Simulation summary

crystal	symmetry	system	method	remark	highest zone-center phonon [cm⁻¹]
XeC₂O₄F₂	C2/m, No. 12	1 GPa	r²SCAN+D3(BJ)	without LO-TO splitting	2382
HfNi₂Zn	P4/mmm, No. 123	-	DFT-HSE06	without LO-TO splitting	209
Lu2SbO2	I4/mmm	-	DFT-PBEsol	without LO-TO splitting	575
NiAg	Pmma, No. 51	-	EAM (force field)	without LO-TO splitting	218
CaPb2Te3	Immm	-	MACE-MPA-0 (machine-learned potential)	without LO-TO splitting	146
Zr2ZnAl	P4/mmm	-	SOGGA	without LO-TO splitting	298
Ta5Mo2	C2/m	-	EAM (force field)	without LO-TO splitting	205
BaZnPbGa₂	Imm2, No. 44	-	PET-OMAD-S (machine-learned potential)	without LO-TO splitting	196
FeIr₂Co	Pmmn, No. 59	-	PET-OMat-S (machine-learned potential)	without LO-TO splitting	262
Pd₂Ge₃	P6₃/mmc, No. 194	-	DFT-PBEsol	without LO-TO splitting	225
CsCrTe₂	R3m, No. 160	-	MACE-MPA-0 (machine-learned potential)	without LO-TO splitting	199
Nb5Mn3	P4/mmm	-	PET-OMat-S (machine-learned potential)	without LO-TO splitting	269
Co₃GaVSe₈	R3m, No. 160	-	PET-OMat-S (machine-learned potential)	without LO-TO splitting	336
FeRhAl2	P4/mmm	-	DFT-PBEsol	without LO-TO splitting	391
C₅H₃ClN₂O₂	P1, No. 1	4 GPa	rVV10	without LO-TO splitting	3174
Ti₄W₅	P-3m1, No. 164	-	PET-OMAD-S (machine-learned potential)	without LO-TO splitting	255
Fe₅CoNi	Cm, No. 8	-	PET-OMat-S (machine-learned potential)	without LO-TO splitting	288
cobalt sesquiselenide (Co₂Se₃)	R-3, No. 148	-	PET-OMat-S (machine-learned potential)	without LO-TO splitting	253
Hf₃TiC₂O₂	P-3m1, No. 164	-	SevenNet-l3i5 (machine-learned potential)	without LO-TO splitting	644
Ag₂Cu₇	P-31m, No. 162	-	DFT-PBEsol	without LO-TO splitting	236
BaRhO₆Br	P312, No. 149	-	DFT-HSE06	without LO-TO splitting	703
MgZr₃N₄	Pm-3m, No. 221	-	DFT-HSE06	without LO-TO splitting	540
Hg₄PbTe₅	R-3m, No. 166	-	PET-OMat-S (machine-learned potential)	without LO-TO splitting	98
Zr2AuAl	I4/mmm	-	DFT-PBEsol	without LO-TO splitting	314